Computed values

Crystal & Case & Method & Remark & Quadrupole coupling C_Q of ¹¹⁵In [MHz] \\
\hline
InGaZnO4 (amorphous, low density, 4.75 g/cm³) & In atom (bonded to 5 O at 2.09 to 2.21 Å), melt-quench model no. 3, without defects & HSE06 on r²SCAN geometries & such values missed their lab check, which had only other elements; a learned potential made the glass & 181 \\